Computed values

Q: What does HISS give for O vacancy with 2 added H atoms near the amorphous Al₂O₃/amorphous InGaZnO₄ interface (5.1 Å into the amorphous Al2O3 from interface 2) (remark: one site in one model; includes a wider rearrangement of the stack; a lower structure may be missing; not checked against measurements)?
A: The total binding energy with respect to 2 isolated H atoms (positive = stable), with the charge state held at +2 is 4.91 eV and the binding energy against dissociation into 2 free H atoms (positive = bound), at EF = EC of amorphous InGaZnO₄ is 4.91 eV.